First-principles data

| crystal | symmetry | case | functional | remark | maximum atomic magnetic moment [μ_B] |
|---|---|---|---|---|---|
| cubic cobalt monosilicide | P213 | freestanding 0.88-nm-thick (100)-oriented thin film, 16 atomic layers, both surfaces Co/Si-terminated and cleaved 0.87 Å above the next Co/Si layer | PBEsol on rescaled r2SCAN geometries | functionals differ widely on its moments | 0.00 |